amorphous Al0.8La0.2O1.09N0.27 on GaN / dielectric-dependent PBE0 (remark: a learned potential made the glass) / theoretical insulator band gap: 5.295 eV
amorphous HfSiO4 on monolayer MoS2 / dielectric-dependent PBE0 (remark: a learned potential made the glass; this method failed its lab check) / theoretical insulator band gap: 7.560 eV